Calculated properties

| Formula | Symmetry | System | Method | Computed band gap [eV] |
|---|---|---|---|---|
| Cd₄SSeTe₂ | Pm | uniaxially strained by +1% along [010] | DFT-HSE06 | 0.67 |
| As$_{3}$BiMg$_{6}$ | R$\bar{3}$m | +0.75% biaxial strain in the (0001) plane | DFT-PBEsol | 0.00 |